First-principles data

At the TASK level, LuAlSi [Cmcm] (remark: not checked against measurements) shows a ballistic-limit conductance per cross-sectional area, current crossing the (111) plane of 0.446 ×10¹⁵ S/m² and an average Sharvin conductance per unit area over all plane orientations of 0.394 ×10¹⁵ S/m².
According to LAK, Sc3OsC4 [Immm] (remark: not checked against measurements; the lattice has imaginary phonons at 295 K in one or more functionals) has a ballistic-limit conductance per cross-sectional area, current crossing the (111) plane of 0.446 ×10¹⁵ S/m² and an average Sharvin conductance per unit area over all plane orientations of 0.407 ×10¹⁵ S/m².